Ti₃CS (Cmcm), neutral vacancy on the C sublattice, 30-atom host supercell
functional: DFT-r2SCAN
avg. 1NN radial relaxation around the defect (+ outward, − inward): 0.037 Å
maximum atomic displacement in the host lattice: 0.124 Å

V₂Ni₁₃ (P-1), neutral vacancy on the vanadium sublattice, 30-atom cell, Ni-rich growth conditions
functional: MACE-MPA-0 (machine-learned potential)
energy of formation: 1.77 eV

HfCrAl₄ (Pmma)
functional: DFT-r2SCAN
density of electronic states g(E) within roughly 0.4 eV on either side of the Fermi level: 0.425 states/eV per atom
spin polarization around the Fermi energy: -28.93 %
largest on-site spin moment: 1.863 Bohr magnetons

Mg₅CuZn₄ (P4/mmm), neutral Mg on the Zn site (14-fold site), 40-atom host supercell
functional: DFT-r2SCAN
density of electronic states g(E) within roughly 0.4 eV on either side of the Fermi level: 0.265 states/eV per atom

CaLaCuTe₃ (Cmcm), Hg substituting for Cu, site fraction 1/6
functional: DFT-PBEsol
remark: doubtful
substitution energy: 0.78 eV

La₃RhIn₃Sn₂ (P-62m)
functional: DFT-r2SCAN
cell volume per atom: 26.9 Å³ per atom

YScAsTe (11-20) surface (R3m), thickness t = 8.0 Å
functional: DFT (LDA)
remark: doubtful: it includes the strain energy of another functional's geometry
surface energy γ: 1.20 J/m^2

Rh₇Pt₂ (P-31m)
functional: mBEEF
density of electronic states g(E) within roughly 0.2 eV on either side of the Fermi level: 1.391 states/eV per atom